First-principles data

| crystal | system | method | Hirshfeld charge of the indium atom [e] | lowest Hirshfeld partial charge on any Cl atom [e] | Hirshfeld charge of the most positive chlorine atom [e] | Hirshfeld charge of the N,N'-diisopropylacetamidinate ligand [e] | Hirshfeld N_α − N_β for the In atom | minimum stockholder (Hirshfeld) spin population at an individual Cl atom |
|---|---|---|---|---|---|---|---|---|
| gaseous InCl2(iPr-amd)⁻ | doublet, anion of: dichloro(N,N'-diisopropylacetamidinato)indium | ωB97X-D3(BJ) | 0.32 | -0.44 | -0.42 | -0.46 | 0.64 | 0.08 |